H-terminated Ge(110), reaction GaCH3(g) + H* → GaH(CH3)* (insertion in a surface bond) at a surface Ge atom, 1.36 nm² cell
functional: rev-vdW-DF2//r2SCAN+rVV10
remark: not checked against measurements
binding energy before reaction (negative if bound): -0.35 eV
energy of reaction, from isolated reactants to product: -1.29 eV